Calculated properties

| crystal | case | functional | remark | initial-state Zn 1s core-level binding energy shift relative to the Zn average in the defect-free film [eV] | ΔEB(Zn 1s, initial state) with respect to the same site in the defect-free cell [eV] |
|---|---|---|---|---|---|
| underdense amorphous InGaZnO4 of density 4.75 g/cm³ | Zn atom (bonded to 4 O; 3.51 Å from the defect) at interstitial H (charge -1; as H on metal; nearest metals Ga at 1.6 Å, Zn at 2.4 Å, Ga at 3.3 Å, Zn at 3.4 Å and Zn at 3.5 Å) | r²SCAN | not checked against measurements; a learned potential made the glass; usually not the lowest form at this charge; without the cell's charged background, about 0.2 eV higher per unit of positive charge; with the core hole its sign may differ | -0.65 | -0.13 |